Computed values

[r2SCAN with HSE06 band edges] SrHg2O2Cl2 [P21/c, #14], fluorine on the oxygen site (F_O), on the 4e position, fractional coordinates 0.33, 0.08, 1.0: (1-/1+) CTL above the VBM = 2.06 eV, (1-/1+) CTL below the CBM = 1.02 eV